According to DFT-PBEsol, the Σ3 (11-1)/(-1-15)[1-10] asymmetric tilt grain boundary in fcc Cu (pulled along its normal at 0 K with the lateral lattice held, 39-site bicrystal 2.5 Å across at its narrowest with boundaries 14 Å apart, 450 eV cutoff, strain counted from the clean bicrystal's length, tension positive) has a normal stress σn (ε = 0%) of -0.2 GPa, a normal stress σn (ε = 3%) of 6.1 GPa, a normal stress σn (ε = 6%) of 11.0 GPa and a normal stress σn (ε = 9%) of 14.9 GPa.